With r²SCAN, we obtain for a Zn atom (bonded to 4 O at 1.92 to 2.11 Å) in glassy InGaZnO$_{4}$ (defect-free, quenched sample 1) (remark: such values missed their lab check; a learned potential made the glass) a quadrupole coupling C_Q of ⁶⁷Zn of 16.6 MHz and a field-gradient asymmetry η of 0.57.

With r2SCAN+rVV10, we obtain for polar orthorhombic Hf$_{0.5}$Zr$_{0.5}$O$_{2}$ (space group 29) with cation-site Gd at 6.25% and compensating O vacancies on 1.56% of the O sublattice ((001) film at +3% biaxial strain, one quasi-random Hf15Zr15Gd2O63 cell) an effective coordination number of O of 3.2 and a mean bond length of O of 2.153 Å.

Calculations on dissociative electron attachment to gas-phase TaCl$_{4}$(OSiH$_{3}$) producing TaCl$_{4}$⁻ and SiH$_{3}$O with PBE0-D3(BJ)//ωB97X-D3(BJ) (remark: not checked against measurements; a ground state's spin is unsure) yield a thermochemical threshold energy at 0 K of 2.81 eV.

With ωB97M-V without VV10//ωB97X-D3(BJ), we obtain for gaseous FeI2(CO)4 (name: tetracarbonyldiiodoiron) a dipole moment of 0.00 D.

Calculations on the reaction Ru(chd)* → Ru* + chd* on Ru(0001) (chd: 1,3-cyclohexadiene) with harmonic transition-state theory on rev-vdW-DF2 (remark: this method missed its lab check on barriers) yield a log10 of the forward rate constant in s⁻¹ (200 °C) of 7.8, a log10 of the forward rate constant in s⁻¹ (300 °C) of 8.5, a log10 of the forward rate constant in s⁻¹ (400 °C) of 9.0 and a log10 of the backward rate constant in s⁻¹ (300 °C, per site at unit coverages) of 7.4.

With r2SCAN+rVV10, we obtain for benzotriazole adsorbed on amorphous HfO2 with 6.7 OH per nm² (coverage 0.84 per nm², intact) (remark: not checked against measurements; one small patch, and a learned potential made the glass) an adsorption energy (negative if bound) of -1.59 eV.

With r2SCAN ΔSCF on r2SCAN+rVV10 geometries, we obtain for a surface Al atom (bonded to 6 O; 5.5 Å below the adsorbate-free surface's top heavy atom) beside reacted XeF2 (split into Xe (with no bond to the surface) and 2 × F (on Al)) on F/a-Al$_{2}$O$_{3}$ at 7.2 F atoms nm⁻² (coverage 0.90 per nm²) (remark: its lab check passed, but had no case like this; one small patch, and a learned potential made the glass; the surface is metastable, as it has a lower form; its calibration, in a metal, may not carry over; other products may be lower) a core-level Al 2p3/2 binding energy (from the vacuum level of the adsorbate-free surface, calibrated to one measured line) of 80.89 eV.

Calculations on a free-standing [100] nanowire (d = 0.57 nm) of ruthenium monosilicide (RuSi) (Pm$\bar{3}$m, cubic) (6 atoms per repeat, as Ru3Si3) with RPBE on rescaled r2SCAN geometries (remark: not checked against measurements) yield an excess energy over the bulk crystal (0 K) of 1.153 eV/atom and an excess energy per nominal surface area (0 K) of 2.08 J/m².